Hf interstitial defect in the vicinity of the monoclinic HfO2(001)/a-SiO2 interface, on the a-SiO2 side, 1.1 Å from interface 2, bonds to O: 5 at charge +4, 6 at charge -2 by HSE06 hybrid DFT (remark: one site in one model; the defect moves or rebonds away from this site) => spin-only total magnetic moment of the supercell, charge state +2 0.00 Bohr magnetons, distance from the Hf atom to its nearest bonded neighbor, O, in the +2 charge state 1.96 Å, IAO-based partial atomic charge on Hf at total charge +2 1.61 e
polar orthorhombic (Pca21) ZrO2 with Sr on 3.12% of the cation sites and compensating vacancies on 1.56% of the O sites, (001) layer biaxially strained by 0%, one Zr31SrO63 quasirandom cell, no configurational averaging by r2SCAN meta-GGA (remark: not checked against measurements) => a-axis lattice constant 5.297 Å, unit-cell edge b 5.078 Å, cell parameter c 5.121 Å
electron-impact cracking of RuF2(CO)2 gas to RuF2(CO)⁺ + CO + 2e⁻ by PBE0-D3(BJ)//ωB97X-D3(BJ) (remark: not checked against measurements; a ground state's spin is unsure) => 0 K thermochemical limit for the reaction 10.74 eV
gas-phase reaction SnCl3(O2CH) → SnCl3 + O2CH by a collision-limit estimate on PBE0-D3(BJ) (remark: not checked against measurements) => maximum possible log10 k∞ at 200 °C, k∞ in s⁻¹ -16.4, maximum possible log10 k∞ at 300 °C, k∞ in s⁻¹ -10.1, maximum possible log10 k∞ at 400 °C, k∞ in s⁻¹ -5.8
amorphous InGaZnO4, Ga atom (bonded to 4 O; 2.98 Å from the defect) at interstitial H (charge -1; as H on metal; nearest metals Zn at 1.6 Å, In at 2.0 Å, Zn at 2.5 Å, Zn at 2.5 Å and Ga at 3.0 Å) by LAK on r2SCAN geometries (remark: such values missed their lab check; a learned potential made the glass; usually not the lowest form at this charge; the sign means little, as η is near 1) => gallium-71 quadrupolar coupling C_Q -9.4 MHz
amorphous SiO2 with 1.4 free OH per nm², ligand transfer O* + TiF4 → O-TiF3* + F*, which hands F to a top Si atom (originally bonded to 4 O), cell area 1.45 nm² by RPBE//r2SCAN+rVV10 (remark: not checked against measurements; a higher saddle may lie on the way; one patch of a glass that a learned potential made; the barrier may be largely the molecule's release from another site; the site is in a strained three-membered ring; the surface is metastable, as it has a lower form) => activation energy from the adsorbed state 0.73 eV, transition-state energy relative to the separated reactants 0.72 eV, reverse activation energy 1.56 eV
polar orthorhombic HfO2 (Pca2_1), point defect K_i by HSE06 hybrid DFT => K–O nearest-neighbour bond length for charge +1 2.26 Å, K–O nearest-neighbour bond length for charge 0 2.26 Å
SiO2 on strained Si0.75Ge0.25(110), lattice-matched in-plane to Si, Si dangling bond (backed by three Si, a centre of the Pb family) near the interface, 0.9 Å into the Si0.75Ge0.25 from interface 1, total charge 0, reaction: Si• + HF → Si-F + H by r2SCAN+rVV10 (remark: one path at one site in one model; the released atom ends up bonded, not free; not checked against measurements) => forward energy barrier 1.03 eV, reverse activation energy 1.17 eV, energy change of the reaction (products minus reactants) -0.14 eV
Si(111), with one H on each top Si atom, etch step (*Si)Ge(OH)3 + HF(g) + H2O(g) → *SiH + GeF(OH)3(g) + H2O(g) (HF breaking the last Ge-Si back bond, with H2O as the proton's relay), 1.15 nm² cell by ωB97M-V//r2SCAN+rVV10 (remark: not checked against measurements) => initial-state coadsorption energy E_coads for both molecules (negative values indicate binding) -1.06 eV, reaction energy at infinite separation of both reactants and products -0.03 eV, ΔE from separated reactants to adsorbed products, prior to desorption -0.77 eV, co-desorption energy of the two gaseous products 0.74 eV
the aqueous equilibrium [NbOF2(OH)(H2O)2] + HF ⇌ [NbOF3(H2O)2] + H2O by ωB97M-V/SMD//B3LYP-D4 with 12 explicit outer waters plus a DLPNO-CCSD(T) correction found without them (remark: not checked against measurements, and ωB97M-V/SMD's mean absolute error on binding constants is 1.8 log units) => decadic logarithm of K_eq at 25 °C 2.8
Cl adatom on a bare GaAs(110) slab, surface concentration 0.74E14 cm-2 by r2SCAN+rVV10 => adsorption-induced deformation energy of the surface 1.00 eV, interaction energy of the deformed adsorbate and surface -3.72 eV, ΔE_c,nl on adsorption (nonlocal dispersion term) -0.11 eV, change in zero-point energy upon adsorption 0.03 eV, highest-frequency harmonic mode of the adsorbate 368 cm-1
RuHOF3* dissociation to RuOF3* + H* at the (0001) surface of ruthenium by rev-vdW-DF2 (remark: further bonds break past the saddle) => d(Ru–H) at the transition state for the bond being cleaved 2.21 Å, magnitude of the imaginary frequency at the transition state in the rigid-slab approximation 577 cm-1, net Bader charge of the adsorbate at the transition state -1.39 e, zero-point energy correction to the forward activation energy -0.08 eV
gaseous Al(AsH3), name: (arsine)aluminium by ωB97X-D3(BJ) => ZPE 0.635 eV, lowest harmonic vibrational frequency 166 cm-1, highest harmonic vibrational frequency 2302 cm-1
V_N defect in the interface region of Al2SiO5 on GaN(0001), 1.5 Å into the GaN from interface 1, the Ga face, (0001), of GaN against Al2SiO5, total charge +2, reaction: H in the N vacancy → the vacancy + H on a nearby anion by HSE06 hybrid DFT (remark: one path at one site in one model; not checked against measurements) => forward energy barrier 2.16 eV, reverse activation energy 1.36 eV, energy change of the reaction (products minus reactants) 0.80 eV
non-polar orthorhombic (Pbcn) HfO2 with Zr on 75% of the cation sites, with the dopants filling adjacent cation planes in turn, normal to the polar phase's c axis, Zr24Hf8O64 supercell, zero stress by HSE06 on r2SCAN+rVV10 geometries (remark: not checked against measurements) => E − E_Pca2_1 31.6 meV per formula unit
bond-breaking attack of two HF on the Si–Si bond of the Si model cluster SiH2(SiH3)-SiH3 in water, 3 extra explicit H2O, [preassociated etchant] = 1 M, direct route, no adduct by ωB97M-V/SMD//B3LYP-D4 (remark: this method missed its lab check) => free energy of the pre-reaction complex with respect to the isolated reactants at 25 °C 30.2 kJ mol⁻¹, activation free energy with respect to the isolated reactants at 25 °C (Si–Si scission with Si–F formation and 5 H transfers) 121.7 kJ mol⁻¹, Gibbs energy ΔG of the post-reactive complex relative to the reactants at infinite separation (25 °C) -52.0 kJ mol⁻¹